{"compound": "HfGeTiO6", "space_group": "Imm2", "system": "keeping the HfZrTiO6 lattice", "method": "DFT-r2SCAN", "calculated band gap [eV]": 0.73}